Calculated properties

Ag5Al7 (P2/m), Si substitutional on Al (Si_Al) (next to 7 Ag and 5 Al), substituted fraction x = 1/14 by r²SCAN → lattice parameter a 5.767 Å, unit-cell edge length b 3.927 Å, cell parameter along the c axis 9.116 Å, average bond length at the dopant site (12 nearest neighbors) 2.847 Å, change in cell volume per atom -0.293 %